First-principles data

With AM05, we obtain for Cl incorporated on the S sublattice (Cl$_{S}$) in CsCu$_3$S$_2$ (P$\bar{3}$m1) (1 in 12) a net magnetic moment of the simulation cell (spin only) of 0.999 Bohr magnetons and a largest single-site spin moment (m$_{max}$) of 0.117 Bohr magnetons.
Calculations on S incorporated on the O sublattice (S$_{O}$) in PNO (Cc) (1 in 12) with GGA-PBEsol yield a ΔE$_{sub}$ of 3.57 eV.
Calculations on a neutral vacant Mg site (Va$_{Mg}$) in MgZr$_3$O (Pm$\bar{3}$m) (35-atom cell, from the pure elements) with PET-MAD-S 1.6+D3(BJ) (machine-learned potential) yield a defect formation energy of 2.92 eV.
With HSE, we obtain for Cs2SrSn2Se4 (C2/m) an a-axis lattice constant of 18.52 Å, a unit cell dimension b of 4.290 Å, a unit-cell edge length c of 9.154 Å, a density ρ of 4.663 g cm⁻³, an avg. NN distance r$_{NN}$ of 2.926 Å and a lattice parameter β (conventional cell) of 117.4 deg.
Calculations on a neutral H interstitial (H$_{i}$) in SrCa$_2$PbTe$_4$ (P2/m) (32-atom cell) with HSE (remark: doubtful) yield a theoretical width of the largest electronic gap close to E$_F$ of 0.967 eV.
Calculations on a neutral Zn vacancy in CdZn4Te5 (I-4) (30-atom cell, from the pure elements) with HSE (remark: doubtful: it includes the strain energy of another functional's geometry) yield a defect formation energy of 3.30 eV.
Calculations on CdSbO3 (R3) with SevenNet-l3i5 (machine-learned potential) yield a Hill shear modulus of 30.27 GPa, a Young's modulus (Voigt–Reuss–Hill average) of 82.70 GPa, a c$_{11}$ of 173.3 GPa, a c$_{12}$ of 117.8 GPa, a c$_{13}$ of 64.96 GPa and a c$_{33}$ of 122.4 GPa.
With PET-OMat-S (machine-learned potential), we obtain for Ti3Nb2Ru5 (P4/mmm) a Hill shear modulus of 86.39 GPa, a Young's modulus (Voigt–Reuss–Hill average) of 228.5 GPa, a c$_{11}$ of 348.8 GPa, a c$_{12}$ of 127.7 GPa, a c$_{13}$ of 166.3 GPa and a c$_{33}$ of 315.2 GPa.